InNbS2 [P-6m2] by r2SCAN+rVV10 => D_calc 5.72 g/cm^3, decomposition energy ΔE_d (compound minus competing phases) 31 meV per atom, atomisation energy per atom 4.92 eV atom⁻¹, DOS(E_F) 0.31 per eV per atom
LiZnI5 [C2] by r2SCAN meta-GGA => D_calc 3.72 g/cm^3, atomisation energy per atom 1.98 eV atom⁻¹
LiPd2CuH [P3m1] by r2SCAN meta-GGA => D_calc 8.18 g/cm^3, decomposition energy ΔE_d (compound minus competing phases) 91 meV per atom, atomisation energy per atom 3.41 eV atom⁻¹, DOS(E_F) 0.26 per eV per atom
RbScSi [P4/nmm, tetragonal] by r2SCAN meta-GGA => D_calc 2.76 g/cm^3, decomposition energy ΔE_d (compound minus competing phases) 235 meV per atom, atomisation energy per atom 3.49 eV atom⁻¹
Ba2Zn2As2O [P-6m2] by r2SCAN meta-GGA => D_calc 5.83 g/cm^3, decomposition energy ΔE_d (compound minus competing phases) 13 meV per atom, atomisation energy per atom 3.62 eV atom⁻¹
CaLa3Si8 [P-4m2, tetragonal] by r2SCAN+rVV10 => D_calc 4.40 g/cm^3, decomposition energy ΔE_d (compound minus competing phases) 2 meV per atom, atomisation energy per atom 5.11 eV atom⁻¹, DOS(E_F) 0.37 per eV per atom
Mg2ZnF6 [P42/mnm, tetragonal] by r2SCAN meta-GGA => D_calc 3.80 g/cm^3, decomposition energy ΔE_d (compound minus competing phases) 1 meV per atom, atomisation energy per atom 4.55 eV atom⁻¹
ordered Na0.25Li0.75I [P21, monoclinic] by r2SCAN+rVV10 => D_calc 3.32 g/cm^3, atomisation energy per atom 2.84 eV atom⁻¹
zinc telluride [P6422, hexagonal] by r2SCAN+rVV10 => D_calc 6.29 g/cm^3, decomposition energy ΔE_d (compound minus competing phases) 141 meV per atom, atomisation energy per atom 2.49 eV atom⁻¹ [measured: ZnTe (ZnS type, F-43m): cohesive energy 109 kcal/mol (atomization enthalpy at 298 K, thermochemical cycle); ZnTe (zincblende, F-43m): density 5.7 g/cm³]
caesium phosphate [I-42m, tetragonal] by r2SCAN meta-GGA => D_calc 4.47 g/cm^3, decomposition energy ΔE_d (compound minus competing phases) 75 meV per atom, atomisation energy per atom 4.37 eV atom⁻¹
AuZrTe5 [Cmcm, orthorhombic] by r2SCAN+rVV10 => D_calc 6.84 g/cm^3, decomposition energy ΔE_d (compound minus competing phases) 18 meV per atom, atomisation energy per atom 3.68 eV atom⁻¹, DOS(E_F) 0.23 per eV per atom
ytterbium(II) fluoride [P-62m, hexagonal] by r2SCAN meta-GGA => D_calc 9.15 g/cm^3, decomposition energy ΔE_d (compound minus competing phases) 22 meV per atom, atomisation energy per atom 5.26 eV atom⁻¹, DOS(E_F) 0.26 per eV per atom [measured: YbF2 (cubic, Fm-3m): density 7.985 g/cm³]
TlYS2 [R-3m] by r2SCAN meta-GGA => D_calc 5.66 g/cm^3, decomposition energy ΔE_d (compound minus competing phases) -34 meV per atom, atomisation energy per atom 4.76 eV atom⁻¹
rock-salt lutetium monosulfide by r2SCAN meta-GGA => D_calc 8.92 g/cm^3, decomposition energy ΔE_d (compound minus competing phases) -16 meV per atom, atomisation energy per atom 5.71 eV atom⁻¹, DOS(E_F) 0.41 per eV per atom
CaTe3 [I4/mmm] by r2SCAN+rVV10 => D_calc 5.44 g/cm^3, atomisation energy per atom 3.33 eV atom⁻¹, DOS(E_F) 0.189 per eV per atom
CaReCN [P63mc] by DFT (PBE) => D_calc 9.07 g/cm^3, decomposition energy ΔE_d (compound minus competing phases) 280 meV per atom, atomisation energy per atom 5.92 eV atom⁻¹, DOS(E_F) 0.07 per eV per atom
rhombohedral molybdenum disulphide by r2SCAN+rVV10 => D_calc 4.91 g/cm^3, decomposition energy ΔE_d (compound minus competing phases) -259 meV per atom, atomisation energy per atom 5.04 eV atom⁻¹ [measured: density 5.0098 g/cm³ (3R, single crystal); MoS2 (P63/mmc): cohesive energy 5.18 eV per atom]
Zn3Ga2Se6 [R3, rhombohedral] by r2SCAN meta-GGA => D_calc 5.10 g/cm^3, decomposition energy ΔE_d (compound minus competing phases) 23 meV per atom, atomisation energy per atom 3.07 eV atom⁻¹
Ti3Tc3BP2 [P-62m, hexagonal] by r2SCAN meta-GGA => D_calc 7.28 g/cm^3, decomposition energy ΔE_d (compound minus competing phases) -98 meV per atom, atomisation energy per atom 6.17 eV atom⁻¹, DOS(E_F) 0.12 per eV per atom
KP7 [P21/m, monoclinic] by r2SCAN+rVV10 => D_calc 2.04 g/cm^3, decomposition energy ΔE_d (compound minus competing phases) 35 meV per atom, atomisation energy per atom 3.42 eV atom⁻¹
platinum dioxide [Pbcn, orthorhombic] by r2SCAN meta-GGA => D_calc 11.72 g/cm^3, atomisation energy per atom 4.38 eV atom⁻¹ [measured: PtO2 (P-3m1): density 10.2 g/cm³]
HfTi2Se3S3 [R3, rhombohedral] by r2SCAN+D4 => D_calc 5.08 g/cm^3, decomposition energy ΔE_d (compound minus competing phases) 21 meV per atom
ScRhH4 [Cmcm, orthorhombic] by r2SCAN meta-GGA => D_calc 5.13 g/cm^3, decomposition energy ΔE_d (compound minus competing phases) 58 meV per atom, atomisation energy per atom 3.60 eV atom⁻¹, DOS(E_F) 0.23 per eV per atom
TaHS [P-3m1, trigonal] by r2SCAN meta-GGA => D_calc 8.45 g/cm^3, atomisation energy per atom 5.16 eV atom⁻¹, DOS(E_F) 0.124 per eV per atom
BaMg3TiN4 [I41/a, tetragonal] by r2SCAN meta-GGA => D_calc 4.15 g/cm^3, decomposition energy ΔE_d (compound minus competing phases) -44 meV per atom, atomisation energy per atom 4.68 eV atom⁻¹
Li3BeAsS [P4/nmm, tetragonal] by r2SCAN meta-GGA => D_calc 2.61 g/cm^3, decomposition energy ΔE_d (compound minus competing phases) 47 meV per atom, atomisation energy per atom 3.39 eV atom⁻¹
Lu2Ru [I4/mmm, tetragonal] by DFT (PBEsol) => D_calc 11.30 g/cm^3, DOS(E_F) 0.43 per eV per atom
HgSb2S4 [C2/m] by r2SCAN+D4 => D_calc 4.76 g/cm^3, decomposition energy ΔE_d (compound minus competing phases) 39 meV per atom
platinum monoboride [P-3m1, trigonal] by DFT (PBE) => D_calc 14.53 g/cm^3, decomposition energy ΔE_d (compound minus competing phases) 6 meV per atom, atomisation energy per atom 6.08 eV atom⁻¹, DOS(E_F) 0.09 per eV per atom [measured: PtB (hexagonal, P63/mmc): density 17.25 g/cm³ (theoretical density from lattice)]
SnAs2S [Pmn21, orthorhombic] by r2SCAN+rVV10 => D_calc 5.19 g/cm^3, decomposition energy ΔE_d (compound minus competing phases) 8 meV per atom, atomisation energy per atom 3.42 eV atom⁻¹
Rh2CdSn [Fm-3m, cubic] by DFT (PBEsol) => D_calc 11.30 g/cm^3, DOS(E_F) 0.77 per eV per atom
La3PbN [Pm-3m, cubic] by DFT (PBEsol) => D_calc 8.16 g/cm^3, DOS(E_F) 0.64 per eV per atom